{"formula": "A15 Nb3Si", "sg": "Pm-3n", "xc": "r2SCAN", "modulus of elasticity in shear [GPa]": 77, "elastic modulus [GPa]": 203}
{"formula": "xenotime-type LuPO4", "xc": "G₀W₀@r2SCAN", "calculated smallest vertical QP gap minus fundamental QP gap (G₀W₀ without e–h interaction) [eV]": 0.00}
{"formula": "ScMgB", "sg": "P-3m1", "xc": "r2SCAN", "volume [Å³/atom]": 16.7}
{"formula": "ordered Rb0.5Li0.5Si", "sg": "Fd-3m", "xc": "r2SCAN", "total magnetic moment per atom [Bohr magnetons per atom]": 0.00}